Computed values

## Zn₄As₂IBr in #82
rev-vdW-DF2 results
mh* (harmonic average over directions): 0.614 mₑ

## SrPbV2O8 in P-3
r²SCAN results
remark: doubtful: two programs disagree under PBEsol
mh* (harmonic average over directions): 3.011 mₑ

## Zn₃MgSe₄ in #6
r2SCAN+D3(BJ)-ATM results
mh* (harmonic average over directions): 0.403 mₑ

## Al₂CdZnCl₈ in #1
rVV10 results
remark: doubtful
mh* (harmonic average over directions): 2.659 mₑ

## Zn₃HgS₃Se in #156
HLE16 results
mh* (harmonic average over directions): 0.653 mₑ

## GaSnAgF₆ in #143
TASK results
remark: doubtful
mh* (harmonic average over directions): 7.510 mₑ

## MgV2I6 in C2/m
optPBE-vdW results
remark: doubtful
mh* (harmonic average over directions): 3.574 mₑ

## HgAlSCl in P3m1
DFT-LDA results
mh* (harmonic average over directions): 0.481 mₑ
shear modulus (VRH average): 12.69 GPa
Hill-averaged Young's modulus: 32.66 GPa
elastic modulus C11: 68.77 GPa
elastic modulus C12: 20.38 GPa

## TiAg₂Fr₂Te₄ in #21
r²SCAN results
remark: doubtful
mh* (harmonic average over directions): 0.625 mₑ

## Cs₂Rb₂OBr₂ in #139
r²SCAN results
remark: doubtful
mh* (harmonic average over directions): 0.986 mₑ

## InGaAl2P2Sb2 in P2
GGA-PBEsol results
remark: doubtful: the gap is so narrow that the bands may be inverted
mh* (harmonic average over directions): 0.171 mₑ

## Au₃Ag₃Fr₂S₄ in #2
GGA-PBEsol results
mh* (harmonic average over directions): 0.478 mₑ
shear modulus (VRH average): 6.62 GPa
Hill-averaged Young's modulus: 16.79 GPa
highest Gamma-point phonon wavenumber of the calculated cell: 354.4 cm^-1
isotropic Poisson ratio (VRH): 0.269
isotropic aggregate VP: 1.752 km/s

## BiScCa₂O₆ in #148
optPBE-vdW results
mh* (harmonic average over directions): 1.482 mₑ

## BeRb₂Cs₂AsP in #160
GGA-PBEsol results
mh* (harmonic average over directions): 1.272 mₑ
shear modulus (VRH average): 6.16 GPa
Hill-averaged Young's modulus: 16.31 GPa
highest Gamma-point phonon wavenumber of the calculated cell: 814.1 cm^-1
ΔE_mix vs. R3̄m Cs₂Rb₂BeP₂ and R3̄m Cs₂Rb₂BeAs₂: 0.402 meV/atom
isotropic Poisson ratio (VRH): 0.323

## Li₂SiSSe₂ in #44
MS0 results
mh* (harmonic average over directions): 0.764 mₑ

## KInSi2O6 in C2/c
GGA-PBEsol results
remark: doubtful
mh* (harmonic average over directions): 2.889 mₑ